{"compound": "wurtzite AlN", "space_group": "P63mc", "system": "Ga on Al's site next to Ge on Al's site, charge 0, spin 1/2, about Cs symmetry, nucleus: Al with 4 N at 1.86 to 1.89 Å, 3.19 Å from the atom with the most spin", "method": "DFT-HSE06", "remark": "this charge is never the stable one", "e²qQ/h of ²⁷Al [MHz]": 1.82, "asymmetry parameter of the electric-field-gradient (EFG) tensor": 0.52, "site spin magnetisation (Voronoi-cell integration) [electrons]": 0.015, "site-projected net spin of s character (PAW sphere) [electrons]": 0.002, "l = 1 component of the spin population in the atom's PAW sphere [electrons]": 0.004, "d-projected spin magnetization within the atom's PAW sphere [electrons]": 0.002}
{"compound": "theta-aluminium oxide", "system": "Va_O-Si_Al complex, charge 0, spin 1/2, on the Al site with 4 O at a mean 1.77 Å and the O site with 3 Al at a mean 1.79 Å, about C1 symmetry, nucleus: Al with 5 O at 1.87 to 2.04 Å, with the most spin", "method": "PBEsol on HSE06 geometries", "e²qQ/h of ²⁷Al [MHz]": 3.00, "site spin magnetisation (Voronoi-cell integration) [electrons]": 0.261}